Calculated properties

With r²SCAN, we obtain for a cubic LiCo2Ge(110) slab [#225] (LiCo2Ge termination above LiCo2Ge) a m_loc of the uppermost Co sites of 1.39 Bohr magnetons.

Calculations on a tetragonal BaMn2P2(101) slab [#139] (half a layer of Ba termination above Mn) with r²SCAN yield a m_loc of the uppermost Mn sites of 3.81 Bohr magnetons.

With r²SCAN, we obtain for a cubic TbNi4Au(110) slab [#216] (half a layer of Ni termination above TbNi2Au) (remark: 4f moments left out) a m_loc of the uppermost Ni sites of 0.63 Bohr magnetons.

Calculations on a monoclinic CoIr3(111) slab [#12] (CoIr3 termination above CoIr3) with r²SCAN yield a m_loc of the uppermost Co sites of 2.09 Bohr magnetons.

With r²SCAN, we obtain for a tetragonal Ti2VIn(100) slab [#123] (half a layer of Ti termination above VIn) a m_loc of the uppermost Ti sites of 1.12 Bohr magnetons.

With r²SCAN, we obtain for a full-Heusler Co2TiSn(100) slab (half a layer of Co termination above TiSn) a m_loc of the uppermost Co sites of 1.37 Bohr magnetons.

With r²SCAN, we obtain for a tetragonal Zr3Ga2(100) slab [#127] (half a layer of Zr termination above Ga) a m_loc of the uppermost Zr sites of 0.73 Bohr magnetons.

Calculations on a beta-MnB4O7(100) slab (O termination above B) with r2SCAN+U yield a m_loc of the uppermost Mn sites of 4.19 Bohr magnetons.

Calculations on a hexagonal GdAuSn(10-10) slab [#186] (half a layer of Gd termination above AuSn) with r²SCAN yield a m_loc of the uppermost Gd sites of 7.13 Bohr magnetons.

Calculations on a Magnéli phase Ti5O9(001) slab (O termination above Ti2O and O) with r²SCAN yield a m_loc of the uppermost Ti sites of 0.14 Bohr magnetons.

Calculations on the (001) surface of Ni5Pt2 [C2/m] (ending in half a plane of Ni over Pt) with r²SCAN yield a m_loc of the uppermost Ni sites of 0.98 Bohr magnetons and a m_loc of the uppermost Pt sites of 0.39 Bohr magnetons.

With r²SCAN, we obtain for a tetragonal Zr2Co(211) slab [#140] (Co termination above Zr) a m_loc of the uppermost Co sites of 1.35 Bohr magnetons.